{"formula": "TiMoC2", "sg": "P63/mmc", "xc": "r²SCAN", "bulk modulus [GPa]": 297}
{"formula": "KNaV₂N₄", "sg": "Pmma, no. 51", "xc": "r²SCAN+rVV10", "bulk modulus [GPa]": 87}
{"formula": "IrPt₂B₂", "sg": "P6₃/mmc, no. 194", "xc": "r²SCAN", "bulk modulus [GPa]": 258}
{"formula": "Ca₂Mg(BO₃)₂", "sg": "C2/m, no. 12", "xc": "r²SCAN+rVV10", "bulk modulus [GPa]": 128}
{"formula": "SrNiZnP₂", "sg": "P4/nmm, no. 129", "case": "no spin", "xc": "r²SCAN", "bulk modulus [GPa]": 72}
{"formula": "Nb₃Ge₂", "sg": "P4/mbm, no. 127", "xc": "r²SCAN", "bulk modulus [GPa]": 187}
{"formula": "NiPdTe", "sg": "Pnma, no. 62", "xc": "r²SCAN", "bulk modulus [GPa]": 129}
{"formula": "LaNd₂Ta₃O₁₂", "sg": "Cmc2₁, no. 36", "xc": "r²SCAN+rVV10", "bulk modulus [GPa]": 142}
{"formula": "BeSiAsP", "sg": "Cc", "xc": "r²SCAN", "bulk modulus [GPa]": 92}
{"formula": "CaPdIn", "sg": "P-62m", "xc": "r²SCAN", "bulk modulus [GPa]": 69}
{"formula": "Ti3InC2", "sg": "P63/mmc", "xc": "r²SCAN", "bulk modulus [GPa]": 161}
{"formula": "NiIr", "sg": "P4/mmm", "xc": "r²SCAN", "bulk modulus [GPa]": 303}
{"formula": "EuMg2Bi2", "sg": "P-3m1", "xc": "PBE", "bulk modulus [GPa]": 34}
{"formula": "RbNaBe₂F₆", "sg": "P1̄, no. 2", "xc": "r²SCAN", "bulk modulus [GPa]": 21}
{"formula": "ReB", "sg": "P-6m2", "xc": "PBE", "bulk modulus [GPa]": 348}
{"formula": "CsKBiAs", "sg": "P2₁2₁2₁, no. 19", "xc": "r²SCAN+rVV10", "bulk modulus [GPa]": 16}
{"formula": "LaCu₂In", "sg": "Fm3̄m, no. 225", "xc": "r²SCAN", "bulk modulus [GPa]": 79}
{"formula": "VCrNiAl7", "sg": "I4/mmm", "case": "no spin", "xc": "r²SCAN", "bulk modulus [GPa]": 141}
{"formula": "LiZnN", "sg": "F-43m", "xc": "r²SCAN", "bulk modulus [GPa]": 129}
{"formula": "KHg₂TaF₆", "sg": "Fm3̄m, no. 225", "xc": "r²SCAN", "bulk modulus [GPa]": 16}
{"formula": "TiVNi2Si2", "sg": "P21/m", "xc": "r²SCAN", "bulk modulus [GPa]": 185}
{"formula": "defect chalcopyrite cadmium indium telluride", "xc": "r²SCAN+rVV10", "bulk modulus [GPa]": 29}
{"formula": "YPt₂B", "sg": "P6₂22, no. 180", "xc": "PBE", "bulk modulus [GPa]": 160}
{"formula": "La₂ZnBi₄", "sg": "P4̄m2, no. 115", "xc": "r²SCAN", "bulk modulus [GPa]": 54}